DFT results

vdW-DF-cx run on orthorhombic CoTi₂P (Amm2, no. 38) finished: formation energy = -0.89 eV/atom
OFR2 run on tetragonal SnMoW (I4/mmm, no. 139), P = 4.5 GPa finished: density of states within about 0.2 eV of the Fermi level = 0.297 states/eV per atom